First-principles data

[r²SCAN with HSE06 band edges] dibarium trisilicate (space group #14), O vacancy, reduced coordinates (0.23, 0.23, 0.48), position 4e (remark: further charges may be stable): full width at half maximum of the emission band at 300 K for electron capture at charge +1 = 0.78 eV
[r²SCAN with HSE06 band edges] orthorhombic perovskite strontium stannate (space group #62), Li atom occupying a Sr lattice site: full width at half maximum of the emission band at 300 K for electron capture at charge 0 = 0.60 eV
[r²SCAN with HSE06 band edges] LaSbO4 (space group P21/c), N on O's site, site 4e at 0.26 0.56 0.47: full width at half maximum of the emission band at 300 K for electron capture at charge 0 = 0.68 eV
[r²SCAN with HSE06 band edges] M'-lutetium tantalate, Cl atom occupying an O lattice site, 4g (0.25, 0.08, 0.59) (remark: further charges may be stable): luminescence band width at 300 K for capture of a hole by the defect with charge 0 = 0.61 eV